DFT results

## NbCuS2 (P63mc, no. 186)
DFT (r2SCAN) results
mass density: 5.60 g cm⁻³
decomposition energy ΔEd (compound minus competing phases): 29 meV atom⁻¹
energy of cohesion: 5.03 eV/atom

## TiYSi3 (P63/mmc, no. 194)
DFT (r2SCAN) results
mass density: 4.06 g cm⁻³
decomposition energy ΔEd (compound minus competing phases): 73 meV atom⁻¹
energy of cohesion: 5.20 eV/atom
electronic DOS g(EF): 0.25 per eV per atom